DFT results

vdW-DF2 gives La₂PtSe(112̄0) surface (P6₃/mmc, #194) (4.1 Å slab) (remark: doubtful: it includes the strain energy of another functional's geometry) an E_surf of 0.9 J/m^2.

r2SCAN-L predicts that a neutral Zr-on-Hf antisite in Hf2ZrW3C6 (C2/m) (24-atom cell, from the pure elements) (remark: doubtful: it includes the strain energy of another functional's geometry) has an E_f of 0.2 eV.

PBEsol predicts that ordered Mg₀.₈Zn₀.₂Ag(1 1 0) surface (P4/mmm, #123) (4.6 Å slab) has a WF of 3.9 eV.

HSE06 gives CrRu₃(112̄0) surface (P6̄m2, #187) (6.7 Å slab) (remark: doubtful: it includes the strain energy of another functional's geometry) an E_surf of 3.1 J/m^2.

r²SCAN gives Cu₂Sn₃(0001) surface (R3̄c, #167) (5.2 Å slab) a WF of 4.1 eV.

HSE03 predicts that Hf substituting for W (site 2 of 2) in Ti₃Nb₂W₂N₇ (P3m1, #156) (25% Hf substitution) has a density of states within about 0.4 eV of the Fermi energy of 0.364 states/eV per atom.

TM gives Au₃Sn₂Bi (P2₁/m, #11) a calculated electronic band gap of 0.0 eV.

PBEsol predicts that La₃MoW₂N₆ (C2/m, #12) (remark: doubtful: it relaxed to a cell whose proportions differ from the given one's by over 8%) has a ΔH_f of -1.2 eV per atom.

r²SCAN gives Mo substituting for Fe (next to 4 Fe and 8 Ni) in Fe₃Ni₅ (Cmmm, #65) (1/12 substitution) (remark: doubtful) a cell parameter a of 7.116 angstrom, a unit cell dimension b of 7.106 angstrom, a unit-cell parameter c of 3.525 angstrom, a doped-site bond distance d_avg, averaged over the 12 nearest neighbours of 2.543 angstrom and a relative change in volume per atom of 1.092 %.

r²SCAN gives I substituting for Se in Ag₂CdSiS₃Se (Cm, #8) (1/4 substitution) a substitution energy E_sub of 1.6 eV.

HSE06 predicts that SnZnO₂(0 0 1) surface (P1̄, #2) (4.4 Å slab) has a calculated electronic band gap of 3.2 eV.

r2SCAN+D3(BJ)-ATM gives a neutral Zn vacancy (next to 1 S, 1 Se and 2 Te) in Zn₆S₃Se₂Te (Cm, #8) (supercell of 36 atoms) (remark: doubtful) a calculated largest gap near E_F of 1.060 eV.

HSE06 predicts that the (100) surface of CaYAgS3 (P21/m) (21.9 Å film) has a calculated smallest direct gap of 1.685 eV.

HSE06 predicts that a neutral Ge-on-Se antisite (next to 2 Ge and 1 Sn) in SnGeSe2 (P21/c) (32-atom cell) has a calculated largest gap near E_F of 0.418 eV and a calculated ε(lowest unoccupied) − ε(highest occupied) of 0.321 eV.

AM05 gives Ag₃O₂ (R3̄m, #166) a mean atomic volume of 16 A^3/atom.

r²SCAN predicts that Ca₂YAu₂AgIn₃ (Amm2, #38) has a mean atomic volume of 23 A^3/atom.

HSE06+D3 predicts that a sheet of PdP2S6 (C2) (3 layers) has a cleavage energy of 0.2 J/m^2.

MACE-MPA-0 (machine-learned potential) predicts that Mg substituting for In in rock salt InP (Fm3̄m, #225) (1/16 substitution) has a substitution energy E_sub of -0.6 eV.

HSE06 predicts that CsNaTe(1 0 0) surface (P4/nmm, #129) (10.5 Å slab) has an E_vac − E_CBM of 1.5 eV.

GAM predicts that a (110) slab of Sc₂ZnGa (thickness ~9 Å, Au replacing the outermost Ga atoms) has a WF of 3.8 eV.

optB88-vdW predicts that Mn₄IrPt₃Sn₄ (P4̄3m, #215) (remark: doubtful: it includes the strain energy of another functional's geometry) has an energy relative to the composition-weighted average of MnPtSn and MnIrSn in their F4̄3m forms of 1.392 meV per atom.

r²SCAN predicts that RbCuMnTe₂ (F222, #22) has a maximum local spin moment of 4.313 μB.

HSE06 gives Sb substituting for Se (4-fold site) in PbCd₃Se₂Te₂ (Cm, #8) (1/8 substitution) (remark: doubtful: a missing or small moment may come from starting with too little spin, or none) a calculated largest gap near E_F of 0.697 eV, a calculated ε(lowest unoccupied) − ε(highest occupied) of 0.000 eV, a total spin moment per cell of 0.000 μB and a maximum local spin moment of 0.000 μB.

PET-OMat-S (machine-learned potential) gives Sn2Ge2RuP4 (P1) a ΔH_f of -0.1 eV per atom.

r²SCAN predicts that Cd substituting for Na in CsNa₂As (Pmmn, #59) (1/16 substitution) (remark: doubtful: the moment doesn't fit the electron count, so bands are partly filled on this k-mesh) has a total spin moment per cell of 0.750 μB and a maximum local spin moment of 0.101 μB.

HSEsol predicts that SrAuBi(1 1 0) surface (F4̄3m, #216) (12.5 Å slab) (remark: doubtful: this k-mesh is coarse for a metal) has an E_vac − E_CBM of 3.4 eV.

HSE06 gives MnRuNiGa(1 1 0) surface (F4̄3m, #216) (6.2 Å slab) a WF of 4.3 eV.

r²SCAN gives Sc₄Ir₂In (R3̄m, #166) a density of states within about 0.4 eV of the Fermi energy of 0.522 states/eV per atom.

PBEsol gives a 2D sheet of ZrP₂O₆F₂ (P3̄m1, #164) (1-layer-thick film) a calculated smallest direct gap of 3.970 eV.

HSE06 gives the (110) surface of Cs2Pt2NiSe4 (Fmmm) (5.7 Å film) a calculated smallest direct gap of 0.603 eV.

HSE06 predicts that a neutral Cu antisite on the Au site (site 2 of 7) in Au₁₄CuGe (Amm2, #38) (supercell of 32 atoms) has a density of states within about 0.4 eV of the Fermi energy of 0.272 states/eV per atom.

HSEsol+SOC predicts that a sheet of InTaOBr4 (C2) (2 layers) has a calculated smallest direct gap of 1.881 eV and an orientationally averaged effective hole mass (harmonic average) of 0.427 m_e.